Calculated properties

Q: What does WC give for Pd2CuSn2 (space group P-3m1) (on the lattice of Pd2AgSn2)?
A: The density of electronic states g(E) within roughly 0.2 eV on either side of the Fermi level is 0.292 states/eV per atom.